First-principles data

RPBE ΔSCF on r2SCAN+rVV10 geometries run on uncovered (111) face of rhodium, surface Rh atom (bonded to 9 Rh, and to N and Ta of the adsorbate; 0.3 Å above the adsorbate-free surface's top heavy atom) beside intact adsorbed Ta(NMe2)5, surface coverage 1.01 nm⁻² (remark: its lab check passed, but had no case like this; at best metastable, as a reacted form is lower) finished: core-level Rh 3d5/2 binding energy (from the Fermi level, calibrated to one measured line) = 307.21 eV, core-level Rh 3d5/2 binding-energy shift (relative to the substrate's own line) = -0.01 eV